First-principles data

| crystal | symmetry | system | functional | remark | migration barrier for O by vacancies along the easiest path, by HSE06 [eV] |
|---|---|---|---|---|---|
| ZrSnO4 (zirconium tin oxide) | No. 65 | ion: O, by: vacancy, directions: 1 | a search for hops corrected in HSE06 (with a learned potential, which alone relaxed some or all structures) | here with no correction for the supercell's size | 1.31 |